Calculated properties

1. rhombohedral ordered CdS$_{0.4}$Se$_{0.6}$ in R3m, #160, (0001) in-plane biaxial strain of -1%: DFT-HSE06 lowest optical phonon at the zone centre (negative if imaginary) 26.11 cm⁻¹
2. tetragonal CaPtN in P4/mmm, #123: optB88-vdW lowest optical phonon at the zone centre (negative if imaginary) 143.7 cm⁻¹
3. rhombohedral La$_2$ScInO$_6$ in R$\bar{3}$, #148, keeping the La$_2$AlInO$_6$ lattice: DFT-PBEsol lowest optical phonon at the zone centre (negative if imaginary) -78.53 cm⁻¹
4. orthorhombic LiYLuF$_7$ in Amm2, #38: PET-MAD-S 1.6+D3(BJ) (machine-learned potential) lowest optical phonon at the zone centre (negative if imaginary) -268.0 cm⁻¹
5. tetragonal GaAl$_4$P$_2$As$_3$ in I$\bar{4}$m2, #119: DFT-PBEsol lowest optical phonon at the zone centre (negative if imaginary) 71.71 cm⁻¹, mean electronic relative permittivity 9.524, long-wavelength refractive index (mean over directions) 3.086
6. rhombohedral ZrS$_2$ (zirconium disulphide) in R$\bar{3}$m, #166, external pressure of 1 GPa: HSE06+D3(BJ) lowest optical phonon at the zone centre (negative if imaginary) 176.4 cm⁻¹
7. monoclinic Ni$_2$GeO$_6$ in C2/m, #12: r2SCAN+rVV10 lowest optical phonon at the zone centre (negative if imaginary) 150.2 cm⁻¹
8. ScHf2Ir3 in P4/mmm: HISS lowest optical phonon at the zone centre (negative if imaginary) 64.03 cm⁻¹
9. Sc2S3 in Fddd: DFT-r2SCAN lowest optical phonon at the zone centre (negative if imaginary) 80.26 cm⁻¹, mean electronic relative permittivity 7.084, long-wavelength refractive index (mean over directions) 2.662
10. cubic ordered Hf$_{0.75}$Ti$_{0.25}$C in Pm$\bar{3}$m, #221: PET-OMAD-S (machine-learned potential) lowest optical phonon at the zone centre (negative if imaginary) 137.7 cm⁻¹
11. tetragonal BaAg$_2$Sn$_2$ in I4/mmm, #139, (100) in-plane biaxial strain of +0.75%: DFT-r2SCAN lowest optical phonon at the zone centre (negative if imaginary) 12.75 cm⁻¹
12. rhombohedral AgTaCl$_6$ in R$\bar{3}$, #148, external pressure of 0.5 GPa: HISS lowest optical phonon at the zone centre (negative if imaginary) 41.69 cm⁻¹
13. Ga5As4Sb in R3m: GFN1-xTB (tight binding) lowest optical phonon at the zone centre (negative if imaginary) 24.67 cm⁻¹
14. Sr2ZrMnO6 in Fm-3m: DFT-HSE06 (remark: not the ground state) lowest optical phonon at the zone centre (negative if imaginary) -83.74 cm⁻¹
15. tetragonal NiCu$_2$ in I4/mmm, #139, -1.6% uniaxial deformation along [110]: optPBE-vdW lowest optical phonon at the zone centre (negative if imaginary) 144.2 cm⁻¹
16. orthorhombic BaSrCdAs$_2$ in Cmc2$_1$, #36, -3% biaxial strain parallel to (001), zero out-of-plane strain: DFT-HSE06 lowest optical phonon at the zone centre (negative if imaginary) 64.30 cm⁻¹
17. Pt2NiAl3 in R3m, +0.5% biaxial strain in the (11-20) plane: DFT-r2SCAN lowest optical phonon at the zone centre (negative if imaginary) 73.31 cm⁻¹
18. tetragonal Mn$_2$PtGe in P4/mmm, #123, -2.4% uniaxial deformation along [100]: DFT-r2SCAN lowest optical phonon at the zone centre (negative if imaginary) 100.5 cm⁻¹
19. tetragonal BaAlAu$_2$Ga in I$\bar{4}$m2, #119: PET-OMat-S (machine-learned potential) lowest optical phonon at the zone centre (negative if imaginary) 54.22 cm⁻¹
20. tetragonal ScGaAl in P4/nmm, #129: MACE-MPA-0 (machine-learned potential) lowest optical phonon at the zone centre (negative if imaginary) 78.94 cm⁻¹
21. orthorhombic Nb$_5$Cr in Cmmm, #65: HSE12s lowest optical phonon at the zone centre (negative if imaginary) 123.6 cm⁻¹
22. tetragonal Sr$_2$BaBN$_3$ in P4/mmm, #123: vdW-DF3-opt2 lowest optical phonon at the zone centre (negative if imaginary) 59.49 cm⁻¹
23. cubic V$_3$As in Pm$\bar{3}$n, #223, keeping the V$_3$P lattice: DFT-PBEsol lowest optical phonon at the zone centre (negative if imaginary) 178.4 cm⁻¹
24. K3In2I5 in I4/mmm: PET-OMat-S (machine-learned potential) lowest optical phonon at the zone centre (negative if imaginary) 13.77 cm⁻¹